First-principles data

According to DFT (r2SCAN), Lu2Au2Sn [P4/mbm] has a shear modulus G of 43 GPa and a Young's modulus E of 114 GPa.

According to hybrid DFT (HSE06), Ag2SiTe3 [Imm2] has a calculated bandgap of 0.00 eV.

At the DFT (r2SCAN) level, orthorhombic MoNiB2 [Pnma] shows a shear modulus G of 161 GPa and a Young's modulus E of 405 GPa.

According to r²SCAN, against HSE06's band edges, substitutional silver on the indium site in rhombohedral ZnIn2SnO6 [R3] has a donor ionization energy of 1.63 eV, an acceptor charge transition level referenced to the VBM of 2.34 eV and a deepest defect level measured from the nearest band edge of 1.34 eV.